Simulation summary

OsSi (No. 221) by RPBE on rescaled r2SCAN geometries (remark: not checked against measurements) → bulk Sharvin conductance per unit area in the [111] direction at room temperature 0.495 ×10¹⁵ S/m²